Simulation summary

MACE-MPA-0 (machine-learned potential) gives Zr2Pt2GaAl in P-6m2 a bulk modulus B of 135 GPa.
SevenNet-l3i5 (machine-learned potential) predicts that In3TeSeS in P3m1 (remark: doubtful: it relaxed to a cell whose proportions differ from the given one's by over 8%) has a bulk modulus B of 30 GPa.
PET-OMat-S (machine-learned potential) gives Ta5Ru in Cmmm a bulk modulus B of 209 GPa.
rVV10 predicts that InSb3SeTe5 in Pm has a bulk modulus B of 34 GPa.
GGA-PBEsol gives AgCo2Al3 in P4/mmm a bulk modulus B of 151 GPa.
GGA-PBEsol gives CdZn3SeTe3 in Amm2 a bulk modulus B of 49 GPa.
PET-OMAD-S (machine-learned potential) predicts that AgAu in Pmma has a bulk modulus B of 135 GPa.
GGA-PBEsol gives Ba2La2InGa3Al4 in I4mm a bulk modulus B of 34 GPa.
GGA-PBEsol predicts that Mg5Ag3 in Cmmm has a bulk modulus B of 61 GPa.
PET-OMat-S (machine-learned potential) gives BaSrCu4 in Immm a bulk modulus B of 42 GPa.
MACE-MPA-0 (machine-learned potential) gives Ta4WRu3 in P4/mmm a bulk modulus B of 239 GPa.
SevenNet-l3i5 (machine-learned potential) gives BaRu2Sn2 in I4/mmm a bulk modulus B of 80 GPa.
GGA-PBEsol gives MgCu2Zn4 in I4/mmm a bulk modulus B of 100 GPa.
DFT-LDA gives ZnHfS3 in R-3c a bulk modulus B of 108 GPa.
PET-OMat-S+D3(BJ) (machine-learned potential) gives Mg3Zn3S2Te4 in P1 a bulk modulus B of 48 GPa.
MACE-MPA-0 (machine-learned potential) predicts that Mg2Zn2SeTe3 in Cm has a bulk modulus B of 42 GPa.
GGA-PBEsol predicts that HfTi4Mn in C2/m has a bulk modulus B of 133 GPa.
MACE-MPA-0 (machine-learned potential) gives BaSnPbO3 in Cc a bulk modulus B of 29 GPa.
GGA-PBEsol gives NaCdPO4 in I-4 a bulk modulus B of 52 GPa.
HSE gives LaZnSn2 in P4/nmm a bulk modulus B of 59 GPa.
SevenNet-l3i5 (machine-learned potential) gives BaSrAuZn in R3m a bulk modulus B of 13 GPa.
PET-MAD-S 1.6 (machine-learned potential) gives K2AgF5 in P4/mmm a bulk modulus B of 24 GPa.
SevenNet-0 (machine-learned potential) predicts that LuGdO4 in Cm has a bulk modulus B of 129 GPa.
GGA-PBEsol predicts that Mg3Au2In in P4/mmm has a bulk modulus B of 65 GPa.
GGA-PBEsol predicts that Sc3In3Al2N8 in P2/m has a bulk modulus B of 207 GPa.
GGA-PBEsol predicts that BiSeO in I4/mmm has a bulk modulus B of 77 GPa.
GGA-PBEsol predicts that Cs2PtH4 in I4/mmm has a bulk modulus B of 14 GPa.
PET-MAD-S 1.6 (machine-learned potential) gives AgAuCuTaTe4 in P222 a bulk modulus B of 28 GPa.
GGA-PBEsol predicts that Sr3TiAl2O9 in P-3m1 has a bulk modulus B of 169 GPa.
SevenNet-0 (machine-learned potential) gives In3GaAs3Sb in Cm a bulk modulus B of 42 GPa.
PET-OMAD-S (machine-learned potential) predicts that Sc2C3N6 in C2/m has a bulk modulus B of 120 GPa.
PET-OMat-S (machine-learned potential) predicts that TaNb2Si2 in P4/mbm has a bulk modulus B of 196 GPa.